We ran DFT-r2SCAN on Ca3Ga4Ir2 in C2/m and found that its permittivity at 633 nm (ε1) is -0.99 and its permittivity at 633 nm (ε2) is 12.
We ran DFT-r2SCAN on RhTaV2 in P4_2/mmc and found that its permittivity at 633 nm (ε1) is -9.5 and its permittivity at 633 nm (ε2) is 43.